Formula; Case; Theory; Remark; ¹⁷O quadrupolar coupling constant C_Q [MHz]; Quadrupolar asymmetry parameter η_Q
amorphous InGaZnO4; "O atom (bonded to 1 In, 1 Ga and 1 Zn; 3.16 Å from the defect) at interstitial H (charge +1; as a hydroxyl; nearest metals Ga at 2.4 Å, Ga at 2.7 Å, Zn at 2.7 Å, Ga at 2.8 Å and Ga at 3.2 Å)"; DFT-r2SCAN; "such values missed their lab check; a learned potential made the glass; includes a lasting rearrangement of the glass"; 5.22; 0.67